Task: estimate the RPBE on rescaled r2SCAN geometries result for a free-standing 1.27 nm thick (111) film of CoSi (space group P213) (20 atomic layers, unlike faces with the top one Co-terminated and cut 0.71 Å above the next Si layer) (remark: this method missed its lab check on elements' work functions).
Answer: mean work function φ (upper and lower surfaces) 4.70 eV

Task: estimate the HSE result for nitrogen incorporated in place of oxygen in an amorphous oxide of In, Ga and Zn in the atomic ratio 1:1:4 (at an O site originally bonded to Ga at 1.82 Å, Zn at 1.89 Å, Zn at 1.92 Å, Fermi level at the conduction band minimum, against ½N2 and ½O2) (remark: a learned potential made the glass; not checked against measurements, and a related check on crystals missed; a single hole may be bound too weakly; one site in one model).
Answer: E_f (q = 0) 4.40 eV

Q: What does ωB97M-V//ωB97X-D3(BJ) give for the pre-reaction complex of the gas-phase ligand exchange MoO2Br2 + AlH3 → MoH(O)2Br + AlH2Br (singlet) (remark: not checked against measurements)?
A: The relative enthalpy at 298 K (vs. separated reactants) is -73.9 kJ mol⁻¹.

Q: What does a collision-limit estimate on CCSD(T)//PBE0-D3(BJ) give for the gas-phase reaction Zr(CF3)(OMe)3 → Zr(CF3)(OMe)2 + OMe (remark: not checked against measurements; a species has a lower, rearranged form)?
A: The upper-bound log10 k(p→∞) at 200 °C, with k in s⁻¹ is -34.2, the upper-bound log10 k(p→∞) at 300 °C, with k in s⁻¹ is -24.8 and the upper-bound log10 k(p→∞) at 400 °C, with k in s⁻¹ is -18.2.

Q: What does r2SCAN-D4//ωB97X-D3(BJ) give for the N-loss channel forming CF3C⁻ in DEA to gaseous CF3CN (parent molecule: trifluoroacetonitrile) (remark: not checked against measurements)?
A: The thermochemical onset at 0 K is 6.31 eV.

Task: estimate the optB88-vdW//rev-vdW-DF2 result for the surface step RhCl(CO)2* + Al* → Rh(CO)2* + AlCl* on the (211) face of rhodium (remark: this method puts whole depositions too far uphill).
Answer: energy of reaction with all species adsorbed separately -0.50 eV

Task: estimate the HSE result for copper substituting for silicon (CuSi) in Si2N2O (space group Cmc21, orthorhombic) (charge -1, spin 1, about C1 symmetry, nucleus: O with 1 Si at 1.59 Å and 1 Cu at 1.82 Å, 1.82 Å from the atom with the most spin).
Answer: ¹⁷O HFC principal value Aii (lowest in magnitude) -12.6 MHz, intermediate-magnitude principal value of the ¹⁷O hyperfine tensor -22.0 MHz, largest-magnitude principal value of the ¹⁷O hyperfine tensor -35.5 MHz and core-polarisation term of the isotropic ¹⁷O HFCC 8.30 MHz

Task: estimate the r2SCAN ΔSCF on r2SCAN+rVV10 geometries result for a W atom (in Cl3OW; bonded to O and 3 Cl, and to O and Ru of the surface) of reacted WOCl4 (split into Cl3OW (on O and Ru) and Cl (on Ru)) on (2×2)-O/Ru(0001) (0.25 ML, hcp hollow) (coverage 0.99 per nm²) (remark: not checked against measurements; other products may be lower; less sure for a transition metal in a compound).
Answer: EB(W 4f7/2) + φ(adsorbate-free surface) − EB(W 4f7/2 of gaseous WOCl4, site bonded to O and 4 Cl) -4.91 eV, initial-state part of the W 4f7/2 shift (relative to W bonded to O and 4 Cl in gaseous WOCl4, after adding the adsorbate-free surface's work function) -1.57 eV and final-state (screening) part of the W 4f7/2 shift (relative to W bonded to O and 4 Cl in gaseous WOCl4, after adding the adsorbate-free surface's work function) -3.34 eV